| Compound | Space group | System | Theory | Calculated energy gap [eV] | expt. |
|---|---|---|---|---|---|
| NbWAgCu | #25 | - | HSEsol | 0.00 | - |
| W2CoPt2Si4 | #156 | in the W2CoNi2Si4 lattice | HSE06 hybrid DFT | 0.00 | - |
| ordered Sc2Se0.5S0.5Te2 | #6 | - | sX-LDA | 1.07 | - |
| orthorhombic Bi2Se3 | - | +0.75% shear, axes [010] and [001] | PBE0-1/3 | 2.63 | unstrained Bi2Se3 (tetradymite, R-3m): band gap 0.27 eV (298 K) |